compound & space group & case & functional & remark & result \\
\hline
surface reaction N$_{2}$H$_{4}$(ads) → 2 NH$_{2}$(ads) on Mo(110) with NH preadsorbed at a coverage of 12.5 nm⁻² & - & supercell area of 1.12 nm² & rev-vdW-DF2 & this method missed its lab check on clean surfaces' barriers; the barrier may be too high, as the path starts above the reactants' lowest state & transition-state energy relative to the adsorbed reactant 1.09 eV; activation energy of the reverse reaction from the separately adsorbed products 3.49 eV; apparent activation energy relative to the gas-phase reactant 0.35 eV; change in apparent activation energy relative to the clean surface, both measured from the gas phase 1.80 eV \\
a-InGaZnO$_{4}$ (cooling rate 270 K/ps) & - & Ga atom (bonded to 5 O; 3.77 Å from the defect) at an O vacancy holding two H (charge +2; as one H on metal and a hydroxyl; the missing O was bonded to 3 Zn; nearest metals Zn at 1.8 Å, Zn at 2.2 Å, Zn at 2.5 Å, Zn at 3.2 Å and In at 3.7 Å) & r2SCAN meta-GGA & such values missed their lab check; a learned potential made the glass & ⁷¹Ga quadrupolar coupling constant C_Q -27.1 MHz; electric field gradient asymmetry parameter 0.84 \\
α-quartz SiO2 & P3221 & interstitial Ir, net spin 0 μB at charge +3 and 1 μB at charge +2, in a metastable form at charge +2 & HISS & a lower electronic state was found; an unsure charge correction; such values missed their lab check & reorganisation energy λ for q = +3, starting at the q = +2 equilibrium geometry 1.77 eV; Huang–Rhys factor on the q = +3 potential energy surface, starting from the q = +2 structure 76; effective phonon energy ħΩ in charge state +3, along the +3/+2 configuration coordinate 20 meV; reorganisation energy λ for q = +2, starting at the q = +3 equilibrium geometry 1.81 eV; Huang–Rhys factor on the q = +2 potential energy surface, starting from the q = +3 structure 99; effective phonon energy ħΩ in charge state +2, along the +3/+2 configuration coordinate 15 meV \\
2×1-reconstructed (100) face of silicon with one hydrogen atom chemisorbed on every dimer atom & - & band of the rock of CH3 bonded to Si (mixed with the antisymmetric Si-C stretch of CH3 bonded to Si; the 3rd highest in wavenumber of 3 such; 3 modes per cell) at the reacting site after the step Si-H* + SiMe3Cl → Si-SiMe3* + HCl, 1.2 nm² surface cell & r²SCAN+rVV10 & the product may have lower forms & band composition (share of the assigned motion) 67 % \\
monoclinic hafnia & - & N$_{O}$–H$_{i}$, O site in a shell of 3 Hf, mean radius 2.08 Å, charge states +2 and +1 with net moments of 0 μB and 1 μB respectively & HSE06 hybrid DFT & a lower electronic state was found; one charge is never the lowest (negative U); the carrier changes its orbital on the way; one vibration describes it poorly; from an extrapolated curve; such barriers missed their lab check, and real ones can be far lower & classical barrier for electron capture at charge state +2 (configuration-coordinate diagram) 0.01 eV \\
interstitial H near the Si(110)/SiO$_{2}$ interface & - & 0.0 Å into the Si from interface 2, bonded to 1 O at charge +1, bonded to 1 Si at charge -1, Fermi level at the VBM of Si, against H2 molecules & r2SCAN meta-GGA & one site in one model; its depth differs with its charge; not checked against measurements & formation energy for a defect charge of +1 0.71 eV \\
bare, unpassivated (110) NiAl & - & surface Ni atom (bonded to 6 Al and 4 Ni, and to C of the adsorbate; level with the adsorbate-free surface's top heavy atom) beside reacted COS (split into CO (on Ni) and S (on Al and Ni)), surface coverage 1.08 nm⁻² & r²SCAN+rVV10 & other products may be lower & smallest bonded Ni–Al distance 2.48 Å; maximum bond distance r$_{max}$(Ni–Al) 2.56 Å; min. Ni-Ni bond distance 2.84 Å; largest bonded Ni–Ni distance 2.96 Å; substrate–adsorbate bond distance d(Ni–C) 1.75 Å \\
adsorbate-free Ru (0001) facet & - & Cl atom (bonded to Hf, and to Ru of the surface; one of 3 alike) of intact adsorbed HfCl4, surface coverage 0.99 nm⁻² & PBEsol ΔSCF on r²SCAN+rVV10 geometries & its lab check passed, but had no case like this & Cl 2p3/2 core-level binding energy relative to E$_{F}$ (calibrated against one experimental peak) 198.61 eV \\
β-silicon nitride & - & point defect Ti$_{i}$, charge 0, spin 1, about Ci symmetry, nucleus: Si with 4 N at 1.74 to 1.76 Å, 2.71 Å from the atom with the most spin, mean of 2 alike & HSE06 hybrid DFT & this charge is never the stable one; the isotropic part lacks core polarization & smallest-magnitude principal value of the ²⁹Si hyperfine tensor 10.1 MHz; ²⁹Si principal hyperfine coupling constant (intermediate in magnitude) 10.5 MHz; ²⁹Si HF tensor principal value A$_{ii}$ (largest in magnitude) 13.6 MHz \\
single Cl dopant replacing a host atom 5.4 Å under the Cu(100) surface & - & - & RPBE on rescaled rev-vdW-DF2 geometries & the same calculation in rev-vdW-DF2 missed its lab check on pure metals & ΔE for host + HCl(g) → host with Cl replacing one Cu + ½ H$_{2}$(g) + Cu(s) 2.59 eV \\
gas-phase reaction SiMe3(NHEt) → SiMe3 + NHEt & - & - & a collision-limit estimate on ωB97M(2)//PBE0-D3(BJ) & not checked against measurements & upper-bound log10 k(p→∞) at 200 °C, with k in s⁻¹ -28.4; upper-bound log10 k(p→∞) at 300 °C, with k in s⁻¹ -20.1; upper-bound log10 k(p→∞) at 400 °C, with k in s⁻¹ -14.3 \\
V_O in W(110)/a-Al$_{2}$O$_{3}$/W(110) & - & d = 1.4 Å from the electrode's outermost plane, interface 1, 1 Al + 3 W coordination, 8.8×10¹³ cm^-2 & HSE06 hybrid DFT & one site in one model; not checked against measurements & defect formation energy for electrons exchanged with the electrode Fermi level, with respect to O$_{2}$ molecules 4.18 eV; scavenging energy for moving this site's O to an interstitial site inside the electrode (negative = favourable) 4.89 eV \\
the gas-phase dissociation AlEt → Al + C2H5 & - & - & r²SCAN-D4//ωB97X-D3(BJ) & not checked against measurements & bond dissociation energy (BDE) at 0 K 2.48 eV \\
vacuum-separated Hf$_{0.5}$Zr$_{0.5}$O$_{2}$ (001) slab containing 6 cation planes and constructed from the non-centrosymmetric orthorhombic structure (space group Pca2_1) & - & polar axis c, Hf and Zr in alternate planes, at +3% biaxial strain, bare, faces named by its polarization as cut & r²SCAN+rVV10 & not checked against measurements; the film left that phase as it relaxed, and what it became depends on the search & mean metal–ligand bond distance ⟨d⟩ in metal layer 1 numbered from the positive polar face 2.080 Å; mean metal–ligand bond distance ⟨d⟩ in metal layer 2 numbered from the positive polar face 2.135 Å; mean metal–ligand bond distance ⟨d⟩ in metal layer 3 numbered from the positive polar face 2.139 Å; mean metal–ligand bond distance ⟨d⟩ in metal layer 4 numbered from the positive polar face 2.139 Å; mean metal–ligand bond distance ⟨d⟩ in metal layer 5 numbered from the positive polar face 2.135 Å; mean metal–ligand bond distance ⟨d⟩ in metal layer 6 numbered from the positive polar face 2.080 Å \\
CoCl$_{2}$ (10$\bar{1}$4) surface & - & reaction Co* + 2 Cl* + Hacac(g) → Co vacancy + CoCl(acac)(g) + HCl(g) at a top Co atom (originally bonded to 5 Cl), 1.49 nm² supercell & ωB97M-V//r²SCAN+rVV10 & r2SCAN+rVV10 missed its lab check on which materials etch & overall reaction energy per atom removed 2.76 eV \\
gaseous TaCl(OMe) & - & name: chloro(methoxo)tantalum & ωB97M-V//ωB97X-D3(BJ) & a ground state's spin is unsure; spin-contaminated & spin multiplicity of the ground state 2 \\
atomic Cl adsorbed on GaAs(110), with one OH on each top Ga and one H on each top As & - & coverage 0.74 per nm² & ωB97M-V//r²SCAN+rVV10 & not checked against measurements; a bond of the surface opens & adsorption energy E$_{ads}$ (negative = exothermic) -2.25 eV; adsorption energy referenced to half a gas-phase Cl$_{2}$ molecule -0.99 eV \\
near-interfacial V_O in an amorphous Al$_{2}$O$_{3}$/InGaZnO$_{4}$ bilayer, both layers amorphous & - & 5.1 Å into the amorphous Al2O3 from interface 2, total charge +1, reaction: H in the O vacancy → the vacancy + H on a nearby anion & HSE06 + transition-state theory with a kT/h prefactor & one path at one site in one model; not checked against measurements & log10 of the ZPE-corrected forward rate constant in s⁻¹ at 125 °C -10.5; log10 of the ZPE-corrected forward rate constant in s⁻¹ at 400 °C -0.7; log10(k$_{reverse}$ [s⁻¹]) at 125 °C, incl. ZPE 9.4; log10(k$_{reverse}$ [s⁻¹]) at 400 °C, incl. ZPE 11.1 \\
amorphous In-Ga-Zn oxide (In:Ga:Zn = 3:1:2) & - & In atom (bonded to 4 O; 3.50 Å from the defect) at interstitial H (charge +1; as a hydroxyl; nearest metals Ga at 2.7 Å, In at 2.8 Å, In at 2.8 Å, In at 2.8 Å and Zn at 2.9 Å) & r2SCAN meta-GGA & not checked against measurements; a learned potential made the glass; includes a lasting rearrangement of the glass; without the cell's charged background, about 0.2 eV higher per unit of positive charge; with the core hole its sign may differ & initial-state In 1s core-level shift (CLS) from the mean In binding energy in the defect-free film -0.28 eV; defect-induced initial-state shift in the In 1s binding energy of the same atom -0.06 eV \\
cubic RuGa & Pm$\bar{3}$m, No. 221 & (112) antiphase boundary, displacement vector 1/2[11$\bar{1}$], after lateral displacement from the ideal structure & r2SCAN meta-GGA & rough & excess volume per unit fault area, ΔV/A 0.08 Å \\
cleavage of hydrogen from surface-bound SiHBr$_{3}$, with SiBr$_{3}$ and H both staying adsorbed, on NbSi$_{2}$(10$\bar{1}$2) terminated by silicon & - & - & harmonic transition-state theory on RPBE//rev-vdW-DF2 & no saddle was found on the path; the reactant is unbound in this method, so this means little & log10 of the forward rate constant in s⁻¹ at 200 °C 13.0; log10 of the forward rate constant in s⁻¹ at 300 °C 13.1; log10 of the forward rate constant in s⁻¹ at 400 °C 13.1 \\